DFT results

At the r2SCAN molecular dynamics level, one impact of a neutral 25 eV Kr atom on F-terminated Si(100)-(2×1) (one F per dimer atom) (incident at 0° to the surface normal, trajectory 1.31 Å and 0.63 Å from two Si atoms at 2.5 Å and 3.9 Å below the top respectively, 0 K slab, depth zero at the host's highest atom and increasing inward) (remark: one trajectory, not a mean) shows an instantaneous penetration depth of the projectile at 1.3 fs of -4.17 Å, an instantaneous penetration depth of the projectile at 9.8 fs of -3.52 Å, an instantaneous penetration depth of the projectile at 18.4 fs of -2.87 Å, an instantaneous penetration depth of the projectile at 27.2 fs of -2.22 Å, an instantaneous penetration depth of the projectile at 36.1 fs of -1.57 Å and an instantaneous penetration depth of the projectile at 45.1 fs of -0.93 Å.
At the r2SCAN molecular dynamics level, one impact of a neutral 50 eV Ar atom on fluorinated m-HfO2(-111) (18.3 F nm⁻²) after 4.6 nm⁻² O → 2 F exchanges (incidence along the normal, b = 1.35 Å to F at height 1.2 Å above the top and b = 1.67 Å to F at height 1.0 Å above the top, aimed 0.1 Å from the highest Hf atom, slab at 0 K, depths referenced to the host's highest atom, positive below, negative above) (remark: one trajectory, not a mean) shows an instantaneous penetration depth of the projectile at 0.8 fs of -4.41 Å, an instantaneous penetration depth of the projectile at 5 fs of -3.76 Å, an instantaneous penetration depth of the projectile at 9.2 fs of -3.11 Å, an instantaneous penetration depth of the projectile at 13.5 fs of -2.47 Å, an instantaneous penetration depth of the projectile at 18.1 fs of -1.83 Å and an instantaneous penetration depth of the projectile at 23.7 fs of -1.37 Å.
According to r2SCAN molecular dynamics, one impact of a neutral 50 eV Ar atom on reconstructed bare β-Si3N4(0001) (55° from the surface normal, b = 0.82 Å from N (0.5 Å below top) and b = 1.53 Å from Si (1.9 Å below top), T_slab = 0 K, depth below the uppermost host atom, negative above) (remark: one trajectory, not a mean) has an instantaneous penetration depth of the projectile at 25.9 fs of -0.54 Å, an instantaneous penetration depth of the projectile at 30.2 fs of -0.19 Å, an instantaneous penetration depth of the projectile at 42.1 fs of 0.46 Å, an instantaneous penetration depth of the projectile at 43.4 fs of 0.49 Å, an instantaneous penetration depth of the projectile at 56.7 fs of 0.26 Å and an instantaneous penetration depth of the projectile at 87.2 fs of -1.01 Å.